Simulation summary

Formula & Space group & System & measured & Theory & Remark & Result \\
\hline
Mn5S4Se & Cm & - & - & WC & not the ground state; doubtful: it includes the strain energy of another functional's geometry & energy of formation -0.42 eV per atom \\
Cd5SSe2Te2 & #160 & - & - & GGA-PBEsol & doubtful: the gap is so narrow that the bands may be crossed or inverted & theoretical smallest direct gap 0.033 eV \\
Hg3Zn3SeS3Te2 & Cm & - & - & HSE06 hybrid DFT & - & theoretical band gap 0.90 eV \\
γ-MoC & P-6m2 & - & MoC (NaCl type, Fm-3m): band gap = 0 eV (a metal, no gap) & sX-LDA & - & theoretical band gap 0.00 eV \\
AgCuAl2S4 & #121 & - & - & GGA-PBEsol & doubtful: two programs disagree under PBEsol & mean lattice thermal conductivity at 300 K 3.566 W/(m K); lattice thermal conductivity across the c axis at 300 K 4.281 W/(m K); lattice thermal conductivity along the c axis at 300 K 2.136 W/(m K); mean lattice thermal conductivity at 300 K with a single isotope of each element 3.581 W/(m K) \\
VAlO2 & R-3m & - & - & r2SCAN+D3(BJ) & doubtful: the cells may be in different spin or electronic states, so their differences needn't come from the stated change & density of states within about 0.2 eV of the Fermi level 0.559 states/eV per atom; mean Fermi velocity 2.805 10⁵ m/s \\
Hg6SSe4Te & P3m1 & - & - & GGA-PBEsol & - & elastic constant C44 11.67 GPa; Poisson's ratio (Hill average) 0.374; longitudinal speed of sound in a polycrystal 2.926 km/s; transverse speed of sound in a polycrystal 1.312 km/s; elastic Debye temperature 143.1 K \\
NaLi2MoF6 & #148 & ε_[0001] = +1.5%, uniaxial & - & LC-ωPBE & without LO-TO splitting & top optical phonon 532 cm⁻¹ \\
1T-HfSe2 & - & ε_[1-100] = -1.6%, uniaxial & - & DFT-LDA & - & energy relative to the unstrained cell 2.485 meV/atom; uniaxial stress, positive in tension -1.815 GPa \\
Mg2PbGeP4 & #82 & - & - & BLYP & - & mean electron mass 0.08 electron masses \\
In2Al2P3As & #115 & +3% strain along the [110] axis, no transverse cell relaxation & - & r2SCAN meta-GGA & - & energy relative to the unstrained cell 7.371 meV/atom; uniaxial stress, positive in tension 3.306 GPa \\
TaAl & #11 & - & TaAl (phase not stated): formation enthalpy = -19.2 kcal/mol (298 K) & GGA-PBEsol & - & energy of formation -0.22 eV per atom \\
FeB2O4 & #15 & - & - & HSE06 hybrid DFT & not the ground state; doubtful: the run may have ended in a false, metastable or unconverged electronic or spin state & lowest optical phonon at the zone centre (negative if imaginary) -844.1 cm⁻¹ \\
HfV5 & #164 & - & - & HSE06 hybrid DFT & - & density of states within about 0.2 eV of the Fermi level 0.986 states/eV per atom \\
YSc4InN6 & P3m1 & - & - & TASK & - & hole mass (harmonic mean over directions) 0.588 m_e \\
Ba2CdIn & #225 & - & - & GGA-PBEsol & - & volume 36.0 Å³ per atom \\